Calculated properties

compound; system; functional; remark; atoms-in-molecules (AIM) charge on Ta in the ground state [e]; final-state partial charge on Ta from Bader analysis, including the charge of the core hole [e]
bare cubic TaN(100), distorted; "surface Ta atom (bonded to 5 N, and to O of the adsorbate; 0.5 Å below the adsorbate-free surface's top heavy atom; one of 2 alike) beside reacted H2O2 (split into 2 × OH (on Ta)), coverage 0.65 per nm²"; r2SCAN on r2SCAN+rVV10 geometries; "the thin slab distorts; the surface is metastable, as it has a lower form; other products may be lower"; 2.10; 1.62